Calculated properties

titanium silicate model compound Si(OH)₃-OTi(OH)₃ undergoing Si–O cleavage by OH⁻ in aqueous medium, 3 additional explicit water molecules, 1 M etchant, associative mechanism
functional: ωB97M-V/SMD//B3LYP-D4
remark: this method missed its lab check; the change with temperature is unreliable; the metal has fewer neighbors than in many solids, so may react far more easily than its film; the metal may hold too few waters; forms with a further bridge, which can be much lower, were left out
Gibbs energy barrier at 80 °C (largest rise from the reactants or any minimum reached first): 61.2 kJ/mol
log10 of the Eyring rate per bond in s⁻¹ (80 °C, 1 mol/L of etchant): 3.8

O vacancy near the interface of Al₂O₃ on SiO₂ on Si(001), 2.6 Å from the lower Si(001) interface (interface 4) into the amorphous SiO₂, bonded to 2 Si atoms
functional: HISS
remark: one site in one model; the defect moves or rebonds away from this site; the same calculation in HSE06 missed its lab check
effective correlation energy U (charge +1): -0.89 eV

elementary step HI* → H* + I* over the silicon-terminated (112) facet of tetragonal WSi₂ with fluorine preadsorbed at 14.5 atoms nm⁻², 1.24 nm² of surface per periodic cell
functional: harmonic transition-state theory on optB88-vdW//rev-vdW-DF2
remark: the same calculation in rev-vdW-DF2 missed its lab check on clean surfaces' barriers; the surface itself rearranges; the layer rearranges into a lower form than its reference; the layer has a lower arrangement that the search missed; counts from the reactant's rearranged layer; the top may be too high, as its layer is in a higher form than the reactant's; may include a further rebuilding of the surface
log10 of the forward rate constant in s⁻¹ (200 °C): 5.1
log10 of the forward rate constant in s⁻¹ (300 °C): 6.2
log10 of the forward rate constant in s⁻¹ (400 °C): 7.0

amorphous HfO₂ film on amorphous In₃GaZn₂O₈, In atom (bonded to 5 O at 2.05 to 2.32 Å and 1 H at 2.13 Å; bonded to the added H; 3.3 Å into the amorphous In3GaZn2O8 from the interface) at an O vacancy with added 2 H (charge +2; 1.3 Å into the amorphous In3GaZn2O8 from the interface) in a stack
functional: HSE06 ΔSCF
remark: atoms' shifts narrowly missed their lab check; one small model of the interface
core-level In 3d binding-energy shift (relative to the mean line inside the amorphous In3GaZn2O8 without the defect): 0.54 eV

Cl on O's site in amorphous In-Zn oxide (In:Zn = 2:1), mean over sites
functional: DD-PBE0
remark: a learned potential made the glass; not checked against measurements; the sites that gave a value needn't be typical; some of the neutral vacancies are shallow in r2SCAN, and may ionise in a larger cell
Fermi level, counted upwards from the conduction band minimum, at which the ion takes two electrons and parts into a neutral O vacancy and a distant ion (charge +1): 0.56 eV

isolated slab with 6 metal-atom layers built from bulk P42/nmc ZrO₂ in the (101) orientation, Miller indices based on a 3.6 × 3.6 × 5.2 Å unit cell, unpassivated, 1 Ca_Zr + 1 V_O per 45 Å² cell, Ca in the first subsurface cation layer
functional: PBEsol on r2SCAN+rVV10 geometries
remark: the same calculation in r2SCAN+rVV10 missed its lab check; the doped film is only metastable with the dopants in the middle; includes a rearrangement of a face with the dopants in the middle
segregation energy from the film's middle (negative if favorable): -0.796 eV per Ca

Ag substituting for Ni in amorphous Ni₅₀Ta₅₀, average over sites
functional: DFT (r2SCAN)
remark: a learned potential made the glass
Bader charge of Ag: -0.78 e
Bader volume of Ag: 16.9 Å³
magnetic moment of Ag: 0 μB
distance from Ag to its nearest atom: 2.46 Å

zinc-blende AlP, Li_{Al} defect
functional: DD-RSH-CAM
transition level above valence band (+1/0): 0.14 eV
transition level below conduction band (+1/0): 2.35 eV

wurtzite GaN (P63mc), F on N's site next to interstitial H, net spin 0 μB at charge +3 and 1 μB at charge +2
functional: HISS
remark: one charge is never the lowest (negative U); the pair isn't bound at some charges; one vibration describes it poorly; such values missed their lab check
Huang Rhys factor (charge +3, from the geometry of charge +2): 43
effective phonon energy (charge +3, along the +3/+2 configuration coordinate): 30 meV
effective phonon energy (charge +2, along the +3/+2 configuration coordinate): 30 meV
emission width at 0 K (hole capture at charge +2): 0.50 eV

amorphous 5:1:6 indium-gallium-zinc oxide, O atom (of a hydroxyl; neighbours In at 2.19 Å (which has 5 O), In at 2.19 Å (6 O), In at 2.25 Å (5 O); H at 0.969 Å; 0.97 Å from the defect) at interstitial H (charge +1; as a hydroxyl; nearest metals In at 2.5 Å, In at 2.6 Å, In at 2.7 Å, Ga at 2.7 Å and Zn at 3.0 Å)
functional: r2SCAN with a full core hole
remark: such values missed their lab check; a learned potential made the glass
shift of the onset of the O K-edge absorption (relative to the same atom without the defect): 2.41 eV
shift of the centroid of the O K-edge absorption (relative to the same atom without the defect): 0.91 eV

initially bare MgO(100), then modified (O replaced by 2 F: 2.8 per nm²), recoil ejection of MgF4 from the surface, kick along the outward normal to the group MgF4 as a whole with ligands that it shared with its neighbours, which has 4 F-Mg bonds to the surface and whose Mg is outermost, 1.41 nm² cell at 0 K
functional: r2SCAN molecular dynamics
remark: not checked against measurements
outward kinetic energy left to the MgF4 once it has escaped (estimated after a recoil of 23.41 eV): 6.42 eV

titanium silicide TiSi (Pnma), added Ti atom, having replaced one Si by kick-out, that Si pushed off its site
functional: DFT (PBEsol)
remark: it's magnetic in only some functionals
local magnetic moment of the Ti defect atom along the cell's: 0.00 μB

the transition state of the gas-phase oxidative addition IrCl(CO)2 + CH3CH2I → Ir(C2H5)ClI(CO)2, singlet path
functional: ωB97X-D3(BJ)
magnitude of the imaginary frequency: 346 cm-1
total Hirshfeld charge on the first reactant's atoms: -0.22 e

ferroelectric o-phase (Pca21) Hf₀.₅Zr₀.₅O₂ (001) layer between two grounded W (110) contacts, 8 cation layers thick, ordered alloy, bcc W strained to match the film, abrupt single-domain model, polarization referenced to cubic fluorite, top interface with all outermost cations replaced by Y and 1/2 O removed per outermost cation, polarization pointing toward that interface
functional: r2SCAN+rVV10
remark: not checked against measurements
shift of the top interface's electron barrier from the stoichiometric interface's: -1.00 eV

YAG (Y₃Al₅O₁₂), Ca_{Y} defect, Δμi = 0 for all elements, relative to the elemental phases
functional: r2SCAN with HSE06 band edges
remark: not checked against measurements
formation energy with Fermi level in mid gap: 2.47 eV
most stable charge with Fermi level in mid gap: -1 e

aminated m-HfO₂(001) surface with bridging NH₂ and bridging OH coverages of 3.8 and 3.8 nm⁻², respectively, reacted Cl2 (split into Cl (on Hf) and Cl (on N)), surface coverage 0.95 nm⁻²
functional: r2SCAN on r2SCAN+rVV10 geometries
remark: the surface is metastable, as it has a lower form; other products may be lower
shift of the vacuum level by the adsorbate (relative to the adsorbate-free surface): 0.81 eV

aqueous conversion of [Co(CH2N5)2(OH)(H2O)]⁻ (tetrahedral, quartet, ligand bound by 2 ring N) to [Co(CH2N5)2(OH)(H2O)3]⁻ (octahedral, quartet, ligand bound by 2 ring N), balanced by liquid water; ligand, in any protonation state: 5-aminotetrazolate
functional: ωB97M-V/SMD//B3LYP-D4 with 12 explicit outer waters and a learned potential's vibrations
remark: not checked against measurements; unsure by about 10 kJ/mol
standard Gibbs energy change at 25 °C: 2.0 kJ/mol

MgZnO2 (Pmc21), Sn on Mg's site, an ordered alloy
functional: DD-RSH-CAM
remark: a charge may not be stable
zero phonon line (hole capture at charge +1): 4.34 eV
relaxation energy (hole capture at charge +1): 0.94 eV
mean phonon energy (hole capture at charge +1): 74 meV
lower bound on the Huang Rhys factor (hole capture at charge +1): 12.8
classical barrier to nonradiative capture (hole capture at charge +1): 3.05 eV
emission peak if radiative (hole capture at charge +1): 3.39 eV

molybdenum carbide MoC (P6̄m2), vacancy-mediated cadmium diffusion, substituting for Mo, as a complex with a vacant Mo site
functional: RPBE on r2SCAN geometries
remark: not checked against measurements; activation energies built on it missed their lab check
migration barrier (within the (001) plane): 3.67 eV
upper bound on the migration barrier (in all three dimensions): 3.67 eV
top of the highest hop in which the guest moves (above the lowest guest-vacancy pair): 2.07 eV

ordered Hf₀.₅Zr₀.₅O₂ (Pc), Ga_{Hf}-W_{Hf} complex, ordered alloy, ground-state structure in each charge state
functional: DFT (r2SCAN)
remark: the supercell may bias an open shell's anisotropy; not checked against measurements
lowest principal value of the elastic dipole (positive if it expands the crystal) (charge -1, Fermi level at the valence band top): -5.7 eV
middle principal value of the elastic dipole (positive if it expands the crystal) (charge -1, Fermi level at the valence band top): -5.1 eV
highest principal value of the elastic dipole (positive if it expands the crystal) (charge -1, Fermi level at the valence band top): -0.6 eV

amorphous 2:3:1 indium-gallium-zinc oxide, O atom (bonded to 3 In and 1 Zn at 1.97 to 2.36 Å), no defects, quench #6
functional: HSE06 on r2SCAN geometries
remark: such values missed their lab check; a learned potential made the glass
quadrupole coupling C_Q of ¹⁷O: -1.68 MHz

decomposition of adsorbed Co(CH₂CHCH₂)(CO)₃ to adsorbed Co(CO)₃ and adsorbed CH₂CHCH₂ on Co/Si-terminated CoSi₂(110)
functional: rev-vdW-DF2
remark: this method missed its lab check; the path may rise further; only an estimate, as no saddle converged; further bonds break past the saddle
energy of the transition state relative to the gas-phase reactant: -0.43 eV

homogeneous gas reaction in which MoBr₄ oxidatively adds HI to afford MoHBr₄I
functional: r2SCAN-D4 on a saddle from the learned potential OrbMol-v2
remark: not checked against measurements; DFT didn't confirm this saddle
transition-state electronic energy relative to the separated reactants (singlet path): 71.1 kJ/mol
transition-state electronic energy relative to the separated reactants (triplet path): 118.4 kJ/mol

Pt2Si (I4/mmm), free-standing 0.92 nm diameter [110] nanowire, 24 atoms per repeat, as Pt16Si8, 300 K, current along the wire, by projection on atomic spheres
functional: DFT (r2SCAN)
remark: gapped, so only thermal carriers conduct and the value is very unsure
share of the ballistic conductance (on the undercoordinated atoms): 63.0 %

Ir(111) (clean surface), Zr atom (bonded to 4 N, and to 2 Ir of the surface) of intact adsorbed Zr(NEtMe)4, surface coverage 0.63 nm⁻²
functional: r2SCAN ΔSCF on r2SCAN+rVV10 geometries
remark: its lab check passed, but had no case like this; its calibration, in a metal, may not carry over; less sure for a transition metal in a compound
core-level Zr 3d5/2 binding energy (from the Fermi level, calibrated to one measured line): 180.15 eV

the transition state for diffusion of N into the Si-terminated TaSi2(10-12) surface, the most weakly bound atom of an adsorbed layer of 4.9 N atoms/nm² (5 per cell), with the others left on the surface, between its most stable site on the surface and that up to 2.15 Å deep
functional: rev-vdW-DF2
vibrational frequency of N in the fixed host (lower of two modes across the path): 293 cm⁻¹
vibrational frequency of N in the fixed host (higher of two modes across the path): 879 cm⁻¹

zinc-blende AlAs (F4̄3m), tin interstitial migration, path: the lowest for long-range travel, charge +2
functional: hybrid DFT (HSE06)
remark: a rival form or path lies close; not checked against measurements
lowest principal value of the saddle's elastic dipole less the ground state's orientation average (positive if it expands the crystal): -8.4 eV
middle principal value of the saddle's elastic dipole less the ground state's orientation average (positive if it expands the crystal): 0.1 eV
highest principal value of the saddle's elastic dipole less the ground state's orientation average (positive if it expands the crystal): 8.2 eV

O dangling bond (backed by two Hf) near the interface of amorphous HfO₂ on monolayer MoS₂, 1.4 Å into the amorphous HfO2 from interface 2, total charge 0, reaction: O-H + H′2 → O-H′ + HH′
functional: HISS + transition-state theory with a kT/h prefactor
remark: one path at one site in one model; not checked against measurements
log10 of the zero-point-corrected forward rate per second (at 125 °C): -4.1
log10 of the zero-point-corrected forward rate per second (at 400 °C): 3.1
log10 of the zero-point-corrected reverse rate per second (at 125 °C): -4.5
log10 of the zero-point-corrected reverse rate per second (at 400 °C): 2.9

amorphous In-Ga-Zn oxide (In:Ga:Zn = 1:2:1), O atom (bonded to 2 Ga and 1 Zn at 1.83 to 1.92 Å), defect-free, quenched sample 5
functional: HSE06 on r2SCAN geometries
remark: such values missed their lab check; a learned potential made the glass
quadrupole coupling C_Q of ¹⁷O: -4.37 MHz

bare rutile SnO2(110), ordered monolayer of the amine C4H11N (R-NH2 → RNH2*, R = butyl), 3.11 molecules per nm², 2 per cell
functional: rev-vdW-DF2
remark: this kind of calculation missed its lab check; sensitive to the slab's thickness
monolayer thickness (from the uncoated surface's top atom to the molecules', not counting H): 3.4 Å

Nb (Im3̄m), Ru_{Nb}-V_{Nb} complex, in the lowest-lying minimum on its diffusion path
functional: DFT (r2SCAN)
remark: the same calculation in PBEsol missed its lab check
relaxation volume: -13.1 Å³

Si (Fd3̄m), Si-site Ni at a perfect (undissociated) screw dislocation, Burgers vector 1/2⟨110⟩, line along ⟨110⟩, core structure: glide set, reconstructed with a double period, one defect per 15.4 Å of line
functional: DFT (r2SCAN)
remark: this method missed its lab check
binding energy to the dislocation (positive if they attract, Fermi level at mid-gap, charge 0 at the core and -1 in the bulk): 1.52 eV
binding energy to the dislocation (positive if they attract, charge 0): 1.49 eV